{"formula": "the reaction cyclo[CH2CH2CHCHCH]* → CpH* + H* on Si-terminated tetragonal MoSi2(112)", "xc": "r2SCAN+rVV10//rev-vdW-DF2", "remark": "the same calculation in rev-vdW-DF2 missed its lab check; the surface itself rearranges", "barrier height from the adsorbed reactant to the transition state [eV]": 1.04}